At the r2SCAN with spin–orbit coupling level, K2CaCdP2 in Ibam shows a valence spin splitting of 0.00 meV, a valence spin splitting coefficient α of 0.00 eV Å, a conduction spin splitting of 0.00 meV and a conduction spin splitting coefficient α of 0.00 eV Å.
According to r2SCAN with spin–orbit coupling, tetragonal NbCs$_2$OF$_5$ in I4mm, No. 107 has a valence spin splitting of 4 meV and a conduction spin splitting of 0.00 meV.